Calculated properties

orthorhombic lanthanum indium oxide (La$_{5}$In$_{3}$O) (#69), Pb replacing In (Pb$_\text{In}$) (9-fold site), 1 out of 12 by r2SCAN → substitution energy E$_{sub}$ -0.48 eV
trigonal intermetallic Ca$_{3}$Al$_{4}$Sn$_{2}$ (#157), As replacing Sn (As$_\text{Sn}$), 1 out of 6 by r2SCAN+SOC → electronic DOS in a window of about ±0.4 eV centered on the Fermi energy 0.320 states/eV per atom
trigonal Hg$_{3}$Zn$_{5}$S$_{5}$Se$_{3}$ (#156), I replacing Se (I$_\text{Se}$) (next to 4 Hg), 1 out of 9 by PBEsol → substitution energy E$_{sub}$ 0.50 eV
trigonal La$_{3}$Te$_{2}$S (#164), neutral S vacancy (V$_\text{S}$), 24-site supercell by HSE06 → electronic DOS in a window of about ±0.4 eV centered on the Fermi energy 0.531 states/eV per atom